Computed values

HSE06 gives CrBiCa2O6 (space group Cmc2_1, #36) a calculated E_gap of 2.47 eV. r²SCAN+U predicts that monoclinic LiV2P3O12 has an average QTAIM charge of Li of 0.91 e, an average QTAIM charge of V of 2.35 e, an average QTAIM charge of P of 3.91 e and an average QTAIM charge of O of -1.44 e. HSE06 gives SrRhP2O8 (space group C2/m, #12) a calculated min. direct gap of 1.58 eV. r2SCAN predicts that PuTh3Sr3N8 (space group R-3m, #166) has a Th quadrupolar coupling magnitude of 4205 MHz and a Th NQR frequency ν_NQR (highest line) of 1216 MHz. r²SCAN+rVV10 gives ReSnO4Cl (space group Pmn2_1, #31) a calculated E_gap of 2.95 eV. r2SCAN predicts that ZnNbTa2 (space group P4/mmm, #123) has a Nb quadrupolar coupling magnitude of 39.2 MHz, a Nb NQR frequency ν_NQR (highest line) of 6.54 MHz, an electric field gradient (EFG) V_zz at zinc nuclei of -2.69 ×10²¹ V/m², an asymmetry parameter of the electric field gradient at Zn of 0.00, a Zn quadrupolar coupling magnitude of 7.95 MHz and a Zn NQR frequency ν_NQR (highest line) of 2.38 MHz. r2SCAN predicts that SnNi9Sb2 (space group P4/mmm, #123) has a C11 of 277 GPa, a C12 of 142 GPa, a C13 of 144 GPa, a C33 of 276 GPa, a C44 of 88.3 GPa and a C66 of 87.9 GPa. r2SCAN predicts that quaternary Heusler GaCoFeCr (space group F-43m, #216) has a CIE 1976 lightness of 82, a CIELAB red-green coordinate a* of -6, a CIELAB b* of 13 and a C* of 15. r2SCAN predicts that Zn3Cu2Ca (space group P6/mmm, #191) has a plasma frequency of 6.49 eV, a Fermi-surface rms average of v_F of 8.40 ×10⁵ m/s, a λ × ρ_0 of 10.7 ×10⁻¹⁶ Ω m², a minimum unscreened plasma frequency of 5.82 eV, a maximum Drude plasma frequency of 7.67 eV and an electrical resistivity times electron mean free path (ρ·λ) for transport along the best axis of 7.99 ×10⁻¹⁶ Ω m². r2SCAN predicts that ZnRuNiTa (space group I-4m2, #119) has a plasma frequency of 4.55 eV, a Fermi-surface rms average of v_F of 5.87 ×10⁵ m/s, a λ × ρ_0 of 14.2 ×10⁻¹⁶ Ω m², a minimum unscreened plasma frequency of 1.95 eV, a maximum Drude plasma frequency of 7.39 eV and an electrical resistivity times electron mean free path (ρ·λ) for transport along the best axis of 5.48 ×10⁻¹⁶ Ω m². r2SCAN predicts that Ni8GaGe2 (space group C2/m) has an E_f of -0.20 eV per atom. HSE06 gives Pa2MnCdO8 (space group C2, #5) a calculated min. direct gap of 3.12 eV and a calculated electronic band gap E_g with SOC included of 3.00 eV. r²SCAN+U predicts that Ni2PtF8 (space group C2/m) has a mean local plus induced spin moment per Ni atom of 2 Bohr magnetons. r2SCAN predicts that HfPbO3 (space group Pbam, #55) has an E_f of -2.76 eV per atom. r2SCAN predicts that Pb3K4O8 (space group R-3m, #166) has an electron effective mass in the ab plane of 0.36 m₀ and an electron effective mass along [001] of 0.58 m₀. r2SCAN predicts that Ti2PbO5 (space group Pmmn, #59) has a hole effective mass along the c axis of 1.4 m₀, a hole effective mass along the a axis of 1.9 m₀ and an effective hole mass parallel to b of 2.6 m₀.